DFT results

ordered PbSe0.5Te0.5 (space group P4/mmm, #123), ordered P2/m structure with 67% unlike-atom pairs by HSE06 (remark: doubtful: it includes the strain energy of another functional's geometry) → energy relative to the R-3m ordering 26.41 meV/atom
Heusler CrFe2Al by PBE (remark: doubtful: it includes the strain energy of another functional's geometry) → ΔEf -0.14 eV per atom
Ni5Ga2Al3 (space group P4/mmm) by PET-OMat-S (machine-learned potential) → minimum optical phonon frequency ω_min at the Γ point (imaginary modes negative) 80.51 1/cm
Al4PAs3 (space group I-42m) by MACE-MPA-0 (machine-learned potential) → C44 51.85 GPa, ν_VRH 0.310, Vickers hardness (empirical model) 5.815 GPa, polycrystalline P-wave velocity 6.482 km/s, isotropic aggregate VS 3.400 km/s, θD from elastic constants 400.1 K
O9 S1 W2 (space group Cmmm, #65) by PET-OMat-S (machine-learned potential) → minimum optical phonon frequency ω_min at the Γ point (imaginary modes negative) -719.1 1/cm
C4 Nb1 V3 (space group Pm-3m, #221) by PBE → density of states at the Fermi level 0.567 states/eV per atom, GH 210.0 GPa, Hill-averaged Young's modulus 510.3 GPa, C11 641.3 GPa, C12 126.9 GPa, C44 183.3 GPa
ZrMoTe4 (space group P-6m2), +4.5% biaxial strain in the (0001) plane by rev-vdW-DF2 → a-axis lattice constant 3.880 angstrom, lattice parameter c 13.63 angstrom, density 6.519 g/cm3, avg. NN distance rNN 2.865 angstrom, shortest center-to-vertex distance in the Mo coordination polyhedron 2.813 angstrom, longest Mo bond length in the first coordination shell 2.813 angstrom
Ni3 Pd1 Si4 (space group Pm, #6) by GFN1-xTB (tight binding) (remark: doubtful: it relaxed to a cell whose proportions differ from the given one's by over 8%) → minimum optical phonon frequency ω_min at the Γ point (imaginary modes negative) 71.32 1/cm